First-principles data

According to r2SCAN, TiVMoSi₆ [No. 3] has an E_f of -0.47 eV/atom.
At the PBEsol level, Au₂SiP₂ [No. 63] (remark: doubtful: it includes the strain energy of another functional's geometry) shows an E_f of 0.13 eV/atom.
According to optB88-vdW, rutile IrO₂ has an E_f of -1.17 eV/atom. Experiment gives it a formation enthalpy of -241.5 kJ/mol (298 K).
At the SCAN level, Mn₃Ni [No. 221] (remark: doubtful: it includes the strain energy of another functional's geometry) shows an E_f of 0.30 eV/atom.
At the r2SCAN level, ScTaPd2Si2 [R3m] (remark: doubtful: it includes the strain energy of another functional's geometry) shows an E_f of -0.63 eV/atom.
According to PBE, La₂RuAlO₆ [No. 12] has an E_f of -2.64 eV/atom.
According to r2SCAN, W₂AgNi [No. 47] has an E_f of 0.54 eV/atom.
At the r2SCAN level, SnGe₇Se₈ [No. 8] (remark: doubtful: it includes the strain energy of another functional's geometry) shows an E_f of -0.22 eV/atom.
At the rev-vdW-DF2 level, Au₆SnSb [No. 25] shows an E_f of 0.03 eV/atom.
At the PET-OMat-S (machine-learned potential) level, Pd2PSb2I [P21] shows an E_f of -0.22 eV/atom.
According to PBE, Si₂CGe [No. 25] has an E_f of 0.38 eV/atom.
According to AM05, Pt₂GeSi [No. 123] has an E_f of -0.32 eV/atom.